Task: estimate the DFT (r2SCAN) result for orthorhombic FrNa2P [No. 59].
Answer: CBM effective mass 0.12 m_e

Q: What does r2SCAN+D3(BJ) give for a 2D form of monoclinic Al2S2Se [No. 12] (1L)?
A: The CBM effective mass is 0.74 m_e.

Q: What does r2SCAN+rVV10 give for monoclinic Pb2CdO2Cl2 [No. 12]?
A: The CBM effective mass is 0.49 m_e.

Task: estimate the DFT (LDA) result for a sheet of PbAt2 [P63mc] (2 layers).
Answer: CBM effective mass 0.17 m_e